DFT results

Crystal, System, Theory, Remark, Energy barrier for the surface reaction from the adsorbed initial state [eV], "Apparent activation barrier, referenced to the gas-phase reactant [eV]", "Transition-state energy relative to that on the clean surface, both referenced to the gas phase [eV]"
MoF5* → MoF4* + F* on Mo(110) precovered with 14.3 Zn/nm², surface cell area 1.12 nm², r2SCAN+rVV10//rev-vdW-DF2, "the same calculation in rev-vdW-DF2 missed its lab check on clean surfaces' barriers; the barrier may be too high, as the path starts above the reactants' lowest state", 0.47, -1.51, 2.93